DFT results

[r²SCANh] Hf2Ir2BiSb [P-4m2]: HfIrSb–HfIrBi mixing energy (F-43m endmembers as reference) = 2.261 meV atom⁻¹
[r²SCAN] Bi3Ir4Hf4Sb [P-43m]: HfIrSb–HfIrBi mixing energy (F-43m endmembers as reference) = 2.294 meV atom⁻¹